Formula & System & Theory & Remark & Result \\
\hline
interstitial O$_{2}$ molecule in a-InZnO with In:Zn = 1:5 & E$_{F}$ at CBM, vs. O$_{2}$(g), site bordering a void, molecular O$_{2}$ with S = 1 for q = 0, one O without metal bonds, the other with O–Zn bond length 2.27 Å & DD-PBE0 & a learned potential made the glass; not checked against measurements, and a related check on crystals missed; without dispersion; one site in one model & ΔE$_{f}$ (charge 0) 1.76 eV; ΔE$_{f}$ (charge -1) 0.52 eV; ΔE$_{f}$ (charge -2) -0.77 eV \\
monoclinic gallium oxide & carbon interstitial, charge +4, Cs symmetry, local vibrational mode: the 3rd highest of 4 found about its light atoms, mostly of atoms other than the defect's C & r²SCAN & its lab check passed, but had no case like this; further local modes may be missing & harmonic vibrational frequency 1052 1/cm \\